First-principles data

aqueous cleavage of the Si-O bond of Si(C2H5)(CH3)2-OSiH3 (a cluster model of a silylated oxide or low-k film) by acid hydrolysis with H3O⁺, 3 additional explicit water molecules, 1 M etchant, direct pathway without adduct formation / B3LYP-D4/C-PCM (remark: this method missed its lab check; probably too high, as the hydronium must stay beside the bond) / Gibbs energy rise at 25 °C (between the two points that set ωB97M-V's barrier) 109.5 kJ/mol
Zr–O scission reaction between HCl and a water-solvated zirconium silicate cluster (ZrF3-OSi(OH)3), 3 more waters included explicitly, 1 mol dm⁻³ etchant with its components already associated, metal first takes up the new ligand / B3LYP-D4/C-PCM (remark: this method missed its lab check; the metal has fewer neighbors than in many solids, so may react far more easily than its film; the metal may hold too few waters; ωB97M-V's barriers on metals are below measured ones; forms with a further bridge, which can be much lower, were left out) / Gibbs energy rise at 25 °C (between the two points that set ωB97M-V's barrier) 49.5 kJ/mol
breaking of the silicon–silicon bond in SiF3-Si(SiH3)(GeH3)2 (a molecular model of SiGe) by the OH⁻ ion in water, microsolvated by 3 extra waters, 1 mol/L etchant, associative route / B3LYP-D4/C-PCM (remark: this method missed its lab check) / Gibbs energy rise at 25 °C (between the two points that set ωB97M-V's barrier) 48.7 kJ/mol
the aqueous oxidation of the Ge-Ge bond of Ge(OH)2F-GeH3 (a cluster model of germanium) by peracetic acid, 3 further explicit waters, etchant at 1 mol/L, multistep oxidation / B3LYP-D4/C-PCM (remark: this method missed its lab check; ωB97M-V's barriers for Ge and SiGe are far above those from measured etch rates) / Gibbs energy rise at 25 °C (between the two points that set ωB97M-V's barrier) 91.1 kJ/mol